At the PBEsol level, ZrGa2Ge (zirconium gallium germanide) (I4/mmm) shows a formation enthalpy of -0.49 eV per atom.